Computed values

Formula, System, Functional, Energy of the HOMO with the atoms 1.5 Å apart [eV], Energy of the HOMO with the atoms 1.6 Å apart [eV], Energy of the HOMO with the atoms 1.8 Å apart [eV], Energy of the HOMO with the atoms 2 Å apart [eV], Energy of the HOMO with the atoms 2.2 Å apart [eV], Energy of the HOMO with the atoms 2.4 Å apart [eV]
I + Hg system (two neutral atoms in free space), lowest of the calculated electronic states, scalar-relativistic r2SCAN, -3.97, -4.21, -4.62, -5.01, -5.40, -5.76